PBEsol run on MnHg₃Se₄ in P4̄3m, spin-restricted finished: volume = 27.0 Å³ per atom
HISS run on Mn₄Rh₄CoIr₃Si₄ in P4̄3m finished: near-Fermi-level density of states (DOS, window half-width ≈ 0.4 eV) = 0.145 states/eV per atom, spin polarisation near the Fermi level = 80.45 %, maximum atom-resolved spin moment = 4.090 Bohr magnetons
HSE06 run on V3Te2Se2 in C2/m, spins ferromagnetic finished: maximum atom-resolved spin moment = 2.033 Bohr magnetons
HISS run on ordered LaHg₃Si₀.₅Ge₀.₅ in Amm2, lattice parameters set to La₂Zn₆SiGe values finished: near-Fermi-level density of states (DOS, window half-width ≈ 0.2 eV) = 0.160 states/eV per atom
MACE-MPA-0 (machine-learned potential) run on NiRuF₆ in P312, -3% uniaxial strain parallel to [11̄00] finished: strain energy E_s = 2.950 meV per atom, uniaxial stress (tension positive) = -2.620 GPa
GW (G0W0@r²SCAN) run on CsMg₃ZnPAs₂ in Pmm2, (010) in-plane biaxial strain of -0.5% finished: computed bandgap = 1.97 eV
DD-PBE0 run on pyrite-type SiN₂ finished: computed direct band gap = 7.566 eV
r2SCAN run on NiSi in P21/c finished: mass density = 6.100 g/cc, average nearest-neighbor distance = 2.278 angstrom, cell length a = 4.237 angstrom, b = 4.262 angstrom, length of lattice vector c = 5.704 angstrom, β angle of the conventional unit cell = 113.5 °; vs experiment: NiSi (Pnma): density = 5.92 g/cm³